First-principles data

1. Ba2Ta6O21Te2 [C2/m]: r²SCAN average QTAIM charge of Ba 1.69 e, average QTAIM charge of Ta 3.06 e, average QTAIM charge of Te 2.36 e, average QTAIM charge of O -1.26 e
2. PaRb3Sb3Se8 [R-3m]: r²SCAN+rVV10 average QTAIM charge of Rb 0.80 e, average QTAIM charge of Pa 2.07 e, average QTAIM charge of Sb 1.09 e, average QTAIM charge of Se -0.97 e